Computed values

| compound | symmetry | system | method | remark | result |
|---|---|---|---|---|---|
| Cl_Ni at the Σ5 (310)[001] STGB of CsCl-type NiAl | - | Γ = 1/0.78 atoms/nm² | r2SCAN meta-GGA | not checked against measurements; the solute relaxes over 1 Å off that site | solute binding energy at the most stable site relative to a substitutional site in bulk NiAl, negative if bound -2.00 eV |
| AlCo | Pm-3m, no. 221 | free-standing 1.26 nm diameter [111] nanowire, Al27Co27 per period, 54 atoms in total | RPBE on rescaled PBEsol geometries | this method missed its lab check on elements' work functions | work function Φ 4.55 eV |
| In-Zn-O in the amorphous phase (In:Zn at. ratio 2:1) | - | In atom (bonded to 5 O; 3.99 Å from the defect) at an O vacancy holding one H (charge -1; as H on metal; the missing O was bonded to 3 In and 1 Zn; nearest metals Zn at 1.8 Å, In at 1.8 Å, In at 2.2 Å, Zn at 2.9 Å and In at 3.2 Å) | HSE06 on r2SCAN geometries | such values missed their lab check, which had only other elements; a learned potential made the glass; it may ionize in a larger cell; metals trap two of the electrons, and in HSE06 such forms are almost never as stable as charge +1 | C_Q (e²qQ/h) of ¹¹⁵In -154 MHz |
| MeOH adsorbed on bare Ge(100), with buckled dimers (p(2×2)) | - | molecular adsorbate, areal density 0.78 nm⁻² | RPA+rSE@PBEsol//r2SCAN+rVV10 | this method missed its lab check | adsorption energy, defined as E(adsorbate/surface) − E(surface) − E(free adsorbate) -0.85 eV |
| bare W(110) | - | reaction Hf(OiPr)4 → C12H27HfO4* + H* (by C-H scission; Hf(OiPr)4 = tetraisopropoxohafnium), 1.48 nm² cell, gas at 10 Pa | transition-state theory on r2SCAN+rVV10 | this method missed its lab check on sticking probabilities; with estimated vibrations | Arrhenius activation energy of the surface reaction starting from the adsorbed state at 250 °C 0.53 eV; log10(ν / s⁻¹) of the reaction out of the adsorbed state at 250 °C 12.7; log10 of the rate constant from the adsorbed state in s⁻¹ at 250 °C 7.6; log10 of the backward rate constant (s⁻¹) at 250 °C 0.6; log10 of the probability of reaction per gas-surface collision at 250 °C 0.0 |
| subsurface interstitial O under the Ru/Si-terminated CsCl-type RuSi(110) surface | - | O in its lowest-energy position at 2.15–4.3 Å depth, 1.4 atoms nm⁻² | rev-vdW-DF2 | - | O local vibrational mode (LVM) frequency, lowest of three, host frozen 428 cm-1; O local vibrational mode (LVM) frequency, middle of three, host frozen 510 cm-1; highest of the three vibrational frequencies of O (host atoms fixed) 601 cm-1 |
| bare Ru(0001) | - | reaction SiMe2Cl2 → SiC2H6* + Cl* + Cl* (in which further bonds part too; SiMe2Cl2 = dichlorodimethylsilane), 1.01 nm² cell | RPBE//r2SCAN+rVV10 | r2SCAN+rVV10 missed its lab check on barriers | barrier height measured from the adsorbed state 0.68 eV; transition-state energy relative to the separated reactants 1.21 eV |
| Cl-atom loss on electron ionization of gaseous TiHCl2 (products: TiHCl⁺ + Cl + 2 e⁻) | - | - | r2SCAN-D4//ωB97X-D3(BJ) | not checked against measurements | thermochemical onset at 0 K 12.53 eV |
| the aqueous cleavage of the Ge-Ge bond of Ge(GeH3)F2-GeH3 (a cluster model of germanium) by water | - | 3 further explicit waters, in pure water, an alternative to the lowest path found, associative path | ωB97M-V/SMD//B3LYP-D4 | this method missed its lab check; ωB97M-V's barriers for Ge and SiGe are far above those from measured etch rates | Gibbs free energy barrier at 25 °C (largest rise from the reactants or any preceding minimum) 148.6 kJ mol⁻¹ |
| N(CH3)2(ads) → CH3NCH2(ads) + H(ads) on Si-terminated tetragonal WSi2(112) | - | - | rev-vdW-DF2 | this method missed its lab check | reaction barrier measured from the adsorbed reactant 1.16 eV |
| CF3 adsorbed on Si(100)-(2×1) with one OH and one H per dimer, all OH on the same side of the row | - | molecular adsorbate, areal density 0.85 nm⁻² | rev-vdW-DF2//r2SCAN+rVV10 | not checked against measurements; at best metastable, as a reacted form is lower in r2SCAN+rVV10; a bond of the surface opens | adsorption energy, defined as E(adsorbate/surface) − E(surface) − E(free adsorbate) -0.92 eV |
| pseudomorphic Os/Mo(100) | - | - | r2SCAN+rVV10 | - | coherency strain relative to bcc (100) with the same volume per atom (tensile positive) 3.7 % |